Simulation summary

According to BEEF-vdW on rev-vdW-DF2 geometries, an ordered monolayer of the thiol C7H8S (R-SH → RS* + ½ H2, R = benzyl) on bare Pt(111) surface (remark: this kind of calculation missed its lab check) has a most favourable monolayer density in terms of energy per molecule (of 3.75, 4.28 and 5) of 3.75 molecules/nm².
At the rev-vdW-DF2 level, an ordered monolayer of the carboxylic acid C19H38O2 (R-COOH → RCOO* + H*, R = octadecyl, H* on a surface anion) on bare AlN(10-10) surface (remark: this kind of calculation missed its lab check) shows a most favourable monolayer density in terms of energy per molecule (of 2.59, 3.24 and 4.32) of 3.24 molecules/nm².